{"compound": "Hf", "space_group": "No. 194", "system": "substitutional Y atom", "method": "r2SCAN meta-GGA", "local magnetic moment on Y [μB]": 0, "V_rel [Å3]": 7.1, "shortest Y-Hf interatomic distance [Å]": 3.18}
{"compound": "TiAl3", "space_group": "I4/mmm", "system": "Y migration by the vacancy mechanism, on Al's site, paired with a vacancy of Al", "method": "r2SCAN meta-GGA", "m_Y at the TS [μB]": 0.1, "relaxation volume ΔV_rel at the transition state [Å3]": 14.2, "nearest yttrium-aluminum distance at the transition state [Å]": 2.81, "nearest yttrium-titanium distance at the transition state [Å]": 2.81}